non-crystalline La2Si2O7, reaction La-O + CH3OH → La-OCH3 + H-O of one molecule with one La-O bond, at one 2.16 Å bond picked for a low transition state and for a low product, with the attacked La bonded to 6 O, and the leaving O to 3 La at angles of 127° and 138° to the bond / PBE0-D3(BJ) on r²SCAN+rVV10 geometries (remark: not checked against measurements; a learned potential made the glass; other bonds change too; the search is unsure in glasses with a metal; the starting state may be no true minimum) / reactant complex energy with respect to the isolated molecule and the empty glass: -1.02 eV
monoclinic HfO2 in P21/c, Nb on Hf's site next to a vacancy of O, charge 0, spin 1/2, on the O site with 4 Hf at a mean 2.20 Å, about C1 symmetry, nucleus: Nb with 6 O at 2.04 to 2.24 Å, part of the defect and with the most spin / r²SCAN on HSE06 geometries (remark: transition-metal guests' couplings missed their lab check; the orbital term is left out, and may be large; in a test radical the isotropic part was over 25% off the all-electron value) / dipolar ⁹³Nb hyperfine coupling T (A∥ = A_iso + 2T): -78.6 MHz
bare amorphous InGaZnO4, surface O atom (bonded to Ga and In, and to In of the adsorbate; 0.1 Å below the adsorbate-free surface's top heavy atom) beside adsorbed InCp (with a ligand detached from its metal), coverage 0.86 per nm² / r²SCAN ΔSCF on r²SCAN+rVV10 geometries (remark: its lab check passed, but had no case like this; one small patch, and a learned potential made the glass; partly dissociated, with a bond stretched by over 18%) / O 1s binding energy shift relative to the substrate peak: 0.22 eV / O 1s CLS in the initial-state approximation, relative to the substrate peak: 0.24 eV / final-state term of ΔE_B(O 1s) relative to the substrate peak: -0.02 eV
the reaction MoCp2* + O* → Mo(cyclo[CCHCHCHCH])(Cp)* + OH* on Mo(111) / optB88-vdW//rev-vdW-DF2 (remark: this method puts whole depositions too far uphill; an adsorbate's ring lies on the surface, and has nearly left its metal) / ΔE_rxn (species adsorbed separately): 0.24 eV
monoclinic zirconia, (Al_Zr–H_i) defect complex, charge +1, spin 1/2, about C1 symmetry, nucleus: O with 1 Al at 1.96 Å and 3 Zr at 2.14 to 2.34 Å, 2.7 Å from the atom with the most spin / HSE (remark: a lower, rearranged state exists) / ¹⁷O principal hyperfine coupling constant (smallest in magnitude): 0.82 MHz / ¹⁷O principal hyperfine coupling constant (middle by magnitude): 0.93 MHz / ¹⁷O HFC principal value A_ii (greatest in magnitude): -13.2 MHz / core correction A_1c to the ¹⁷O Fermi-contact hyperfine coupling: 3.65 MHz
zinc-blende indium phosphide, P_In, net spin 1 μB at charge +1 and 0 μB at charge 0, in a metastable form at charge 0 / HISS / ΔQ in the one-dimensional configuration coordinate diagram (+1/0): 3.15 amu^½ Å / maximum ionic displacement between the +1 and 0 charge states: 0.13 Å
intermediate of the gas-phase ligand exchange Rh(acac)(cod) + SiH2Cl2 → RhH(cod) + SiHCl2OC(CH3)(CHC(CH3)(O)), singlet, whose only reacting bonds are the old Rh-O and the new Rh-H, off the path; acac: acetylacetonate, cod: 1,5-cyclooctadiene / ωB97X-D3(BJ) / distance between the Si and O atoms that become bonded in the reaction: 2.97 Å / Si-O MBO (bond formed on reaction): 0.00
diamond cubic silicon in Fd-3m, (Ga_Si–Cr_i) defect complex, net spin 4 μB at charge +1 and 5 μB at charge 0 / DD-r²SCAN (remark: the carrier changes its orbital on the way; from an extrapolated curve; such barriers missed their lab check, and real ones can be far lower) / classical activation energy for hole capture at charge 0, from the CC diagram: 0.14 eV